Simulation summary

compound	space group	system	functional	surface energy [J/m2]
CaCo<sub>4</sub>In<sub>6</sub>(001)	I-42m, tetragonal	9.5 Å film	DFT (r2SCAN)	1.2